DFT results

With r2SCAN+rVV10, we obtain for Os<sub>3</sub>AsP<sub>5</sub> in Pmn2<sub>1</sub> a magnetization M of 0.00 μ_B/atom. With HSE06, we obtain for wurtzite-kesterite Ag<sub>2</sub>ZnSiS<sub>4</sub> a magnetization M of 0.00 μ_B/atom. With r2SCAN+rVV10, we obtain for RbAuSe in Cmcm a magnetization M of 0.00 μ_B/atom. With r2SCAN, we obtain for Ca<sub>4</sub>ZnO<sub>5</sub> in R-3m a magnetization M of 0.00 μ_B/atom. Calculations on BaZr2Ir3Al3 in P4/nmm with r2SCAN yield a magnetization M of 0.00 μ_B/atom. Calculations on Zn<sub>4</sub>Be<sub>6</sub>Ge<sub>3</sub>Si<sub>7</sub>N<sub>20</sub> in P2<sub>1</sub> with HSE06 yield a magnetization M of 0.00 μ_B/atom. Calculations on RhF<sub>3</sub> in R-3c with r2SCAN yield a magnetization M of 0.00 μ_B/atom. Calculations on Cs<sub>7</sub>AsTe<sub>2</sub> in Cm with r2SCAN+rVV10 yield a magnetization M of 0.00 μ_B/atom. With HSE06, we obtain for Mn<sub>3</sub>Hf(SeO<sub>3</sub>)<sub>8</sub> in P-1 (remark: the magnetic order is undecided) a magnetization M of 0.00 μ_B/atom. With r2SCAN+U, we obtain for SrCo7F16 in P1 (remark: the magnetic order is undecided) a magnetization M of 0.12 μ_B/atom. Calculations on Hf(CN<sub>2</sub>)<sub>2</sub> in Pbcn with r2SCAN+rVV10 yield a magnetization M of 0.00 μ_B/atom. With PBEsol, we obtain for Cu<sub>2</sub>CdGeO<sub>4</sub> in I-42m a magnetization M of 0.00 μ_B/atom. Calculations on FeCo<sub>3</sub>Si<sub>4</sub> in R3 with r2SCAN yield a magnetization M of 0.00 μ_B/atom. Calculations on TaTe<sub>2</sub> in R3m with r2SCAN+rVV10 yield a magnetization M of 0.00 μ_B/atom. Calculations on Lu<sub>6</sub>Os<sub>7</sub>Ga<sub>16</sub> in Fm-3m with r2SCAN yield a magnetization M of 0.00 μ_B/atom. Calculations on Cu2ZnGeO4 in I-42d with HSE06 yield a magnetization M of 0.00 μ_B/atom. Calculations on BaMg<sub>3</sub>HgTe<sub>5</sub> in P2<sub>1</sub>3 with r2SCAN+rVV10 yield a magnetization M of 0.00 μ_B/atom. Calculations on SrAgTiTaO6 in R3 with r2SCAN yield a magnetization M of 0.00 μ_B/atom. Calculations on Ca<sub>4</sub>IrIn in P-1 with r2SCAN yield a magnetization M of 0.00 μ_B/atom. Calculations on HgIn3Ge3SbO14 in R-3m with r2SCAN yield a magnetization M of 0.00 μ_B/atom. With r2SCAN, we obtain for IrCu<sub>2</sub>Zn<sub>5</sub> in P4/mmm a magnetization M of 0.00 μ_B/atom. With r2SCAN, we obtain for rock salt PmN (remark: 4f moments left out) a magnetization M of 0.00 μ_B/atom. With r2SCAN+D4, we obtain for trigonal La6AuTe5 in P-3m1, no. 164 a magnetization M of 0.00 μ_B/atom. Calculations on Ca<sub>5</sub>Al<sub>6</sub>V<sub>4</sub>O<sub>24</sub> in C2 with HSE06 yield a magnetization M of 0.00 μ_B/atom. Calculations on BaCuB<sub>2</sub>O<sub>5</sub> in C2 with r2SCAN (remark: the magnetic order is undecided) yield a magnetization M of 0.11 μ_B/atom. With r2SCAN+rVV10, we obtain for RbY<sub>10</sub>O<sub>10</sub> in I4/mmm a magnetization M of 0.00 μ_B/atom. With r2SCAN, we obtain for RbAlTi<sub>3</sub>O<sub>8</sub> in Cm a magnetization M of 0.00 μ_B/atom. Calculations on AgAl<sub>5</sub>Se<sub>4</sub>S<sub>4</sub> in F-43m with HSE06 yield a magnetization M of 0.00 μ_B/atom. With LDA, we obtain for Sr4PtBO3N in P4/nmm a magnetization M of 0.00 μ_B/atom. With r2SCAN, we obtain for Li<sub>8</sub>MgNi in P4/nmm a magnetization M of 0.00 μ_B/atom. Calculations on Nb<sub>3</sub>Cu<sub>2</sub>Tl<sub>2</sub> in P4/nmm with r2SCAN yield a magnetization M of 0.00 μ_B/atom. Calculations on rock-salt GaN in Fm-3m with LDA yield a magnetization M of 0.00 μ_B/atom.